DFT results

| compound | space group | case | theory | Eg^dir − Eg (PBEsol-1/2, Au 6s) [eV] |
|---|---|---|---|---|
| CsAu | P-43n | shells: Au 6s | PBEsol-1/2 on Au 6s | 0.07 |